Computed values

| Formula | Symmetry | Theory | Result |
|---|---|---|---|
| H2SeBr6 | C2/c, no. 15 | r2SCAN+rVV10 | distance between the nearest hydrogen and bromine atoms 1.44 Å; distance between the nearest selenium and bromine atoms 2.38 Å |
| Mg2In3TiS8 | R-3m, no. 166 | r²SCAN | fully spin-polarised energy range at the top of the valence band 1.30 eV; fully spin-polarised energy range at the bottom of the conduction band 0.19 eV |